1. gaseous CHF2CF2⁺, singlet, cation of: 1,1,2,2-tetrafluoroethyl radical: ωB97X-D3(BJ) lowest Hirshfeld (stockholder) charge at any one fluorine centre -0.01 e, highest q_Hirshfeld among the F atoms 0.14 e, Hirshfeld net atomic charge of the C with no bonded H neighbors 0.43 e, Hirshfeld charge summed over the atoms of the CH moiety 0.32 e
2. gas-phase reaction MoOCl4 + NH3 → MoOCl3(NH2) + HCl: ωB97M-V (remark: not checked against measurements; the barrier from the reactants' complex may be much higher) HTS − ΣH(separated reactants) at 298 K, one step 62.9 kJ mol⁻¹, activation Gibbs energy ΔG‡ at 298 K and 1 bar for a single step, with separated reactants as the zero of energy 107 kJ mol⁻¹, activation Gibbs energy ΔG‡ at 500 K and 1 bar for a single step, with separated reactants as the zero of energy 139 kJ mol⁻¹, activation Gibbs energy ΔG‡ at 700 K and 1 bar for a single step, with separated reactants as the zero of energy 170 kJ mol⁻¹, activation entropy ΔS‡ at 298 K and 1 bar, elementary step, referenced to the isolated reactants -149 J/(mol K)
3. substitutional Br at the Ti site 4.7 Å below the Si-terminated C54-TiSi2(111) surface, c > b > a cell setting, Br does not stay on the site when relaxed: rev-vdW-DF2 (remark: the clean surface is partly reconstructed) signed vertical distance of Br above the clean slab's top atoms -5.03 Å, off-centre displacement of the bromine atom 0.86 Å, d_min(Br–Si) 2.35 Å, d_min(Br–Ti) 2.68 Å, Bader net atomic charge Q(Br) -0.73 e, maximum host-atom displacement 0.68 Å
4. freestanding anatase-phase (I41/amd) TiO2 nanosheet with (112) faces and 4 cation layers, without adsorbed species: one-shot HSE06 on r²SCAN+rVV10 orbitals and geometries (remark: this method missed its lab check; the k-mesh can miss a band edge) average bulk-referenced IP of the two surfaces 8.86 eV